surface-fluorinated α-Al₂O₃(0001), 15.3 F nm⁻², reaction Al(NH2)2* + F* + NH3(g) → Al(NH2)3* + HF(g) at a top Al atom (originally bonded to 3 O and 3 F), 1.37 nm² cell | RPBE//r2SCAN+rVV10 (remark: not checked against measurements; a state may be metastable) | reaction energy for uptake of the ligand 1.19 eV
α-quartz germania, pair made of Hf on the Ge site and Al on the Ge site, charge 0, spin 1/2, about C1 symmetry, nucleus: O with 1 Al at 1.81 Å and 1 Hf at 2.03 Å, with the most spin | HSE06 (remark: HSE06, which gave the structure, may spread the hole too far) | Fermi contact hyperfine coupling a_iso of ¹⁷O -42.4 MHz | A_dip(¹⁷O) (A∥ = A_iso + 2A_dip) -105 MHz | ¹⁷O nuclear quadrupole coupling e²Qq/h -12.3 MHz | asymmetry of the EFG tensor 0.23 | net unpaired spin inside the atomic Voronoi polyhedron 0.703 electrons | s contribution to the site's PAW-sphere spin magnetisation 0.010 electrons
glassy Al₃O₃N, reaction Al-O + HCl → Al-Cl + H-O of one molecule with one Al-O bond, at one 1.83 Å bond picked as typical, with the attacked Al bonded to 4 O and 1 N, and the leaving O to 3 Al at angles of 114° and 129° to the bond | PBE0-D3(BJ) on r2SCAN+rVV10 geometries (remark: the same calculation in r2SCAN+rVV10 missed its lab check on reaction energies; a learned potential made the glass; other bonds change too; the search is unsure in glasses with a metal; the molecule falls apart with no barrier; the attacked bond doesn't fully break) | reaction energy relative to the gas-phase molecule and the pristine glass (negative = exothermic) 2.55 eV
the aqueous cleavage of the Si-N bond of Si(NHSiH3)(NH2)2-NHSiH3 (a cluster model of silicon nitride) by OH⁻ with N(CH3)4⁺, 3 further explicit waters, etchant at 1 mol/L, its parts already together, an alternative to the lowest path found, associative path | ωB97M-V/SMD//B3LYP-D4 (remark: this method missed its lab check; ωB97M-V's Si-N barriers are far below those from measured etch rates) | free energy of activation ΔG_act (25 °C, max. rise from reactants or any prior minimum) 54.1 kJ mol⁻¹
beta-Si₃N₄ (0001) (clean surface), surface Si atom (bonded to 3 N, and to Si of the adsorbate; 0.2 Å below the adsorbate-free surface's top heavy atom) beside reacted Si2H6 (split into SiH2 (on N and Si), H (on Si) and SiH3 (on N and Si)), coverage 0.67 per nm² | r2SCAN on r2SCAN+rVV10 geometries (remark: the surface is metastable, as it has a lower form; other products may be lower) | ground-state partial charge on Si from Bader analysis 2.14 e | Bader charge of Si with the core hole (hole charge included) 1.79 e
gaseous HfCp(NH2)2, name: diamido(cyclopentadienyl)hafnium | binary-encounter-Bethe (BEB) theory on G0W0 levels//ωB97X-D3(BJ) (remark: not checked against measurements) | electron-impact ionization rate constant (Maxwellian EEDF, T_e = 2 eV) 2.3e-15 m³/s | electron-impact ionization rate constant (Maxwellian EEDF, T_e = 3 eV) 1.1e-14 m³/s | electron-impact ionization rate constant (Maxwellian EEDF, T_e = 5 eV) 4.9e-14 m³/s | electron-impact ionization rate constant (Maxwellian EEDF, T_e = 10 eV) 2e-13 m³/s
a Ge vacancy near the interface of HfO2/SiO2 on Si0.75Ge0.25(001) strained to Si, 4.5 Å into the Si0.75Ge0.25 from interface 4, the lower (001) face of Si0.75Ge0.25 against SiO2, at a site bonded to 1 Ge + 3 Si | HSE06 (remark: one site in one model; this method missed its lab check) | one third of the trace of the 29Si hyperfine tensor A, atom with the most spin, charge state +1 -287.3 MHz
isolated Mg adatom at the B-type step (triangular microfacet) on Rh(111) | transition-state theory on r2SCAN+rVV10 with PBEsol's prefactor (remark: this method missed its lab check on barriers; the slab's magnetism may be an artefact; the prefactor is assumed, and may be tenfold off) | exchange-mediated step-descent rate per path, 25 °C 11 s⁻¹ | exchange-mediated step-descent rate per path, 100 °C 2200 s⁻¹ | exchange-mediated step-descent rate per path, 250 °C 880000 s⁻¹ | exchange-mediated step-descent rate per path, 400 °C 2.4e+07 s⁻¹
InGaZnO₄ (amorphous, low density, 4.75 g/cm³), O atom (neighbours Ga at 1.87 Å (which has 4 O), In at 2.11 Å (4 O), In at 2.12 Å (5 O); 3.29 Å from the defect) at an O vacancy (charge 0; the missing O was bonded to 3 In and 1 Ga; nearest metals In at 1.6 Å, In at 2.2 Å, In at 2.5 Å, Ga at 2.6 Å and Zn at 3.4 Å), 1 eV broadening, energy scale calibrated to ZnO's measured peak | r2SCAN with a full core hole (remark: not checked against measurements; a learned potential made the glass) | absolute height of the 1st of 3 peaks in the oxygen K-edge absorption spectrum 1.02 Mb | σ_peak (O K-edge, 2nd of 3 peaks) 0.54 Mb | O K-edge XAS peak height (absolute cross section, 3rd of 3 peaks) 0.56 Mb
lanthanum- and gadolinium-doped Pca2_1 Hf₀.₅Zr₀.₅O₂ with the two dopants on 6.25% and 6.25% of the cation sites respectively and 3.12% of the O sites vacant for charge compensation, stress-free, one quasi-random Hf14Zr14La2Gd2O62 cell, single domain, axis 1 the long one and 3 along the polarization as counted from fluorite | HSE06 (remark: not checked against measurements) | piezoelectric tensor element e33 -0.75 C/m² | piezoelectric tensor element e31 -0.79 C/m² | piezoelectric tensor element e32 -0.98 C/m² | piezoelectric tensor element e15 0.05 C/m² | piezoelectric tensor element e24 0.60 C/m²
initially unpassivated molybdenum (100) surface with hydrogen adsorbed to an areal density of 7.6 atoms/nm², removal of one surface atom as Mo(g), 0.79 nm² cell | r2SCAN+rVV10 (remark: not checked against measurements; an upper bound; r2SCAN+rVV10's magnetism here may be an artefact) | E_rem, lowest value among the sites found, any ligands sourced from the surface 6.30 eV
non-crystalline In₂O₃, O atom (bonded to 3 In; to 4 In without the defect; 3.16 Å from the defect) at interstitial H (charge +1; as a hydroxyl; nearest metals In at 2.6 Å, In at 2.7 Å, In at 2.7 Å, In at 2.9 Å and In at 2.9 Å) | HSE06 on r2SCAN geometries (remark: such values missed their lab check; a learned potential made the glass) | oxygen-17 quadrupolar coupling C_Q 5.58 MHz
Ge dangling bond backed by Si_2Ge, with added F, in the interface region of SiO₂ on a strain-relaxed Si₀.₇₅Ge₀.₂₅(001) substrate, 0.9 Å into the Si0.75Ge0.25 from interface 1 | HSE06 (remark: one site in one model; the site was built around H, so may be tight; a lower structure may be missing; the passivant doesn't stay bonded at the defect; the defect moves or rebonds away from this site; not checked against measurements) | binding energy of F relative to a free F atom (positive if bound), charge state -1 before and after binding 3.59 eV
Mo₃Al (Pm3̄n, no. 223), solute Li atoms, rich limits set by the pure elements or spontaneous vacancies, ignoring other compounds | PBEsol on r2SCAN geometries (remark: the same calculation in r2SCAN missed its lab check; this route is in doubt) | Q (V_Mo mechanism, equilibrium, Mo-rich, from the most stable site) 6.75 eV | equilibrium activation energy for diffusion by the Mo vacancy mechanism, relative to its most stable site (Al-rich limit) 5.68 eV
adsorbate-free Ag(111), Cl atom (in ClMoO2; bonded to Mo) of the adsorbed product of the step MoO2Cl2 → MoO2Cl* + Cl*, coverage 0.87 per nm² | r2SCAN ΔSCF on r2SCAN+rVV10 geometries (remark: not checked against measurements; the product may have lower forms) | ΔBE(Cl 2p3/2) vs. Cl bonded to Mo in MoO₂Cl₂(g) (adsorbate-free surface work function Φ added) -3.57 eV | Cl 2p3/2 BE shift, initial-state part (adsorbate-free surface WF added, reference: Cl bonded to Mo in gas-phase MoO₂Cl₂) -1.02 eV | electronic relaxation part of the work-function-corrected chlorine 2p3/2 XPS shift vs. Cl attached to Mo in MoO₂Cl₂ vapour (Φ of the adsorbate-free surface added) -2.55 eV
CdTe (space group F-43m) doped with 4.5×10²⁰ cm⁻³ Br occupying 3.12% of the Te sublattice, periodic array of neutral dopants, at the undoped r2SCAN+rVV10 lattice, no spin-orbit coupling | HSE06 on r2SCAN geometries (remark: not checked against measurements) | band velocity renormalization v/v_undoped at the Fermi surface (corrected for Brillouin-zone folding) 0.97 | spectral weight of the band crossing E_F after unfolding 86 % | Br-derived fraction of the band at the Fermi level E_F 2.7 % | host band weight on the substitution site before doping (at the Fermi surface) 1.7 %